Calculated properties

V$_{2}$N [P$\bar{3}$1m, trigonal], interstitial Mn diffusion; RPBE on r2SCAN geometries (remark: not checked against measurements; a lower path may be missing); migration barrier (within the (001) plane) 1.39 eV; upper bound on the migration barrier (in all three dimensions) 1.74 eV; solution energy at the highest saddle (against bulk Mn) 5.04 eV
Ti$_{2}$AlN [P6$_{3}$/mmc, hexagonal], interstitial Ag diffusion; DFT (r2SCAN) (remark: not checked against measurements); migration barrier (within the (001) plane) 0.17 eV; upper bound on the migration barrier (in all three dimensions) 9.88 eV; solution energy at the highest saddle (against bulk Ag) 2.70 eV
RuAl [Pm-3m], Os migration by the vacancy mechanism, on Al's site, paired with a vacancy of Al; DFT (r2SCAN) (remark: not checked against measurements; an upper bound; a lower path may be missing; activation energies built on it missed their lab check); migration barrier (in all three dimensions) 4.37 eV; top of the highest hop in which the guest moves (above the lowest guest-vacancy pair) 2.34 eV
HfSiO$_{4}$ [I4$_{1}$/amd, tetragonal], interstitial Mn diffusion, path: the lowest for long-range travel along one line, charge +3; hybrid DFT (HSE06) (remark: not checked against measurements); migration barrier 0.75 eV; migration volume (positive if pressure raises the barrier) 0.8 Å³
adsorbed Si atom on C40 VSi$_{2}$(10$\bar{1}$0) with Si termination, lowest-energy surface reconstruction found within the (1×1) cell; DFT (PBEsol) (remark: the same calculation in r2SCAN missed its lab check on pure metals' adatoms; its lowest form is Si vacancy plus 2 × Si adatom; a lower path may exist; this form of the face wouldn't be stable in equilibrium); migration barrier (across [010]) 1.24 eV; migration barrier counted from the lowest metastable state on its path (across [010]) 1.03 eV
diffusion of the pair of substitutional In and a vacancy on Ni sites in bulk CsCl-type NiAl; RPBE (remark: not checked against measurements); migration barrier 2.35 eV
NbC [Fm$\bar{3}$m, cubic], interstitial Cr diffusion; optB86b-vdW on r2SCAN geometries (remark: not checked against measurements); migration barrier (in all three dimensions) 1.25 eV; solution energy at the highest saddle (against bulk Cr) 7.03 eV
diffusion of the pair of substitutional Mo and a vacancy on Ni sites in bulk MnP-type NiSi; RPBE (remark: not checked against measurements); migration barrier 1.90 eV
Nb4N3 [I4/mmm], Ti migration by the vacancy mechanism, on Nb's site, paired with a vacancy of Nb; PBEsol on r2SCAN geometries (remark: not checked against measurements; activation energies built on it missed their lab check); migration barrier (within the (001) plane) 3.61 eV; upper bound on the migration barrier (in all three dimensions) 4.30 eV; top of the highest hop in which the guest moves (above the lowest guest-vacancy pair) 3.61 eV
Ta [Im$\bar{3}$m, cubic], vacancy-mediated Be diffusion, substituting for Ta, as a complex with a vacant Ta site; PBEsol on r2SCAN geometries (remark: not checked against measurements); migration barrier (in all three dimensions) 0.92 eV; top of the highest hop in which the guest moves (above the lowest guest-vacancy pair) 0.83 eV; solute-vacancy binding energy (positive if they attract) 0.48 eV
ZrC [Fm$\bar{3}$m, cubic], Zr vacancy migration, host-atom diffusion; optB86b-vdW on r2SCAN geometries (remark: not checked against measurements; a lower resting form isn't counted; activation energies built on it missed their lab check); migration barrier (in all three dimensions) 4.54 eV
ScAl [Pm$\bar{3}$m, cubic], Al vacancy migration, host-atom diffusion; DFT (r2SCAN) (remark: not checked against measurements; the whole cell distorts, so it may depend on the cell's size; an upper bound; activation energies built on it missed their lab check); migration barrier (in all three dimensions) 2.73 eV
IrO$_{2}$ [P4$_{2}$/mnm, tetragonal], interstitial Mo diffusion; DFT (r2SCAN) (remark: not checked against measurements); migration barrier (along [001]) 0.43 eV; migration barrier (in all three dimensions) 1.43 eV; solution energy at the highest saddle (against bulk Mo) 2.49 eV
Ni$_{2}$Si [Pnma, orthorhombic], vacancy-mediated Os diffusion, substitutional on the Ni site, paired with a Ni vacancy, b < a < c setting; RPBE on r2SCAN geometries (remark: not checked against measurements; activation energies built on it missed their lab check); migration barrier (along [010]) 1.57 eV; upper bound on the migration barrier (within the (100) plane) 2.30 eV; upper bound on the migration barrier (in all three dimensions) 2.61 eV; top of the highest hop in which the guest moves (above the lowest guest-vacancy pair) 1.57 eV
zincblende InP [F$\bar{4}$3m, cubic], interstitial Be diffusion, path: the lowest for long-range travel, charge +2; DFT (PBEsol); migration barrier 0.93 eV
Ti$_{2}$AlC [P6$_{3}$/mmc, hexagonal], vacancy-mediated Y diffusion, substituting for Al, as a complex with a vacant Al site; DFT (r2SCAN) (remark: not checked against measurements; activation energies built on it missed their lab check); migration barrier (within the (001) plane) 0.79 eV; top of the highest hop in which the guest moves (above the lowest guest-vacancy pair) 0.35 eV